Computed values

As3 Ga4 In2 P3 [P1, No. 1], neutral As on the In site (next to 2 As and 2 P), supercell size: 24 atoms by HSEsol => computed width of the largest electronic gap close to EF 0.291 eV, computed energy gap between occupied and unoccupied states 0.291 eV
Hf2 S7 Se1 Zr2 [P3m1, No. 156], neutral Hf interstitial, supercell size: 48 atoms by r2SCAN+rVV10 => computed width of the largest electronic gap close to EF 0.450 eV, computed energy gap between occupied and unoccupied states 0.000 eV
stannite-type Ag2ZnSnS4, Ta replacing Sn, 1 in every 4 substituted by HSE06 (remark: doubtful: the moment doesn't fit the electron count, so bands are partly filled on this k-mesh) => computed width of the largest electronic gap close to EF 1.032 eV, computed energy gap between occupied and unoccupied states 0.000 eV, total magnetization of the cell 0.750 Bohr magnetons, maximum atom-resolved spin moment 0.496 Bohr magnetons
F1 H2 K2 Rb1 [I4/mmm, No. 139], neutral Rb on the K site, supercell size: 30 atoms by mTASK => computed width of the largest electronic gap close to EF 8.607 eV, computed energy gap between occupied and unoccupied states 8.607 eV
Pb7 S3 Se1 Te3 [Cm, No. 8], neutral vacancy on the Te sublattice (site 1 of 3), supercell size: 42 atoms by r2SCAN => computed width of the largest electronic gap close to EF 0.455 eV, computed energy gap between occupied and unoccupied states 0.184 eV
Mg4HfSnO8 [F-43m], Sb substituting for Sn, 1 in 4 by r2SCAN => computed width of the largest electronic gap close to EF 2.363 eV, computed energy gap between occupied and unoccupied states 0.126 eV
Hg2 Mg1 Se5 Zn2 [I-4m2, No. 119] by HSE06 => computed width of the largest electronic gap close to EF 1.342 eV, computed energy gap between occupied and unoccupied states 1.342 eV
Hg2 S1 Te2 Zn1 [Cm, No. 8], neutral vacancy on the S sublattice (next to 1 Hg and 3 Zn), supercell size: 36 atoms by r2SCANh => computed width of the largest electronic gap close to EF 0.575 eV, computed energy gap between occupied and unoccupied states 0.575 eV
Al3 Ga2 In2 Sb7 [P1, No. 1], Te replacing Sb (site 3 of 7), 1 in every 14 substituted by HSE06 => computed width of the largest electronic gap close to EF 0.893 eV, computed energy gap between occupied and unoccupied states 0.000 eV
Br3 Sc1, Se replacing Br in a sheet, 4.17% Se substitution by r2SCAN (remark: doubtful) => computed width of the largest electronic gap close to EF 1.830 eV
Al5 In2 Sb7 [I-4m2, No. 119], neutral vacancy on the Al sublattice (site 3 of 3), supercell size: 28 atoms by PBEsol+D3(BJ) => computed width of the largest electronic gap close to EF 0.324 eV, computed energy gap between occupied and unoccupied states 0.000 eV
YGa2AlN4 [Pmm2], neutral Ga vacancy, 32-atom cell by r2SCAN (remark: doubtful) => computed width of the largest electronic gap close to EF 0.994 eV
Rb1 S2 Sb1 [P-1, No. 2] by HSE06 => computed width of the largest electronic gap close to EF 2.499 eV, computed energy gap between occupied and unoccupied states 2.499 eV
Ga2 S2 Te1 [I41md, No. 109] by DSH => computed width of the largest electronic gap close to EF 3.568 eV, computed energy gap between occupied and unoccupied states 3.568 eV
Ag2 Al2 S3 Se1 [C2, No. 5] by TM => computed width of the largest electronic gap close to EF 1.925 eV, computed energy gap between occupied and unoccupied states 1.925 eV
fergusonite YNbO4 [C2/c], Sr substituting for Y, 1 in 8 by HSE06 (remark: doubtful: the k-mesh, or the interpolation on it, may be too coarse) => computed width of the largest electronic gap close to EF 5.184 eV [measured: undoped YNbO4 (C2/c): optical gap = 4.3 eV (luminescence excitation spectrum)]
Ag1 Ba1 La1 S3 [Cmcm, No. 63], Sb replacing S (5-fold site), 1 in every 18 substituted by HSE06 (remark: doubtful) => computed width of the largest electronic gap close to EF 1.138 eV
S1 Si1 Te1 [P-1, No. 2] by HSE06+D3(BJ) => computed width of the largest electronic gap close to EF 2.599 eV, computed energy gap between occupied and unoccupied states 2.599 eV
Cd2 S3 Se3 Zn4 [Pm, No. 6] by HISS => computed width of the largest electronic gap close to EF 2.609 eV, computed energy gap between occupied and unoccupied states 2.609 eV
Mg2Hg2ZnS5 [Cm], I substituting for S (next to 2 Hg, 1 Mg and 1 Zn), 1 in 15 by LAK => computed width of the largest electronic gap close to EF 1.792 eV, computed energy gap between occupied and unoccupied states 0.000 eV
ZrS2I2 [C2/m] by optB88-vdW => computed width of the largest electronic gap close to EF 1.295 eV, computed energy gap between occupied and unoccupied states 1.295 eV
S3 Se1 Sn2 [C2, No. 5] by evGW0@r2SCAN => computed width of the largest electronic gap close to EF 3.204 eV, computed energy gap between occupied and unoccupied states 3.204 eV
Bi1 Na2 Sb1 Te4 [P2/m, No. 10] by PBEsol => computed width of the largest electronic gap close to EF 0.810 eV, computed energy gap between occupied and unoccupied states 0.810 eV
Mg2CdZn4O7 [R3m] by DD-PBE0 => computed width of the largest electronic gap close to EF 2.653 eV, computed energy gap between occupied and unoccupied states 2.653 eV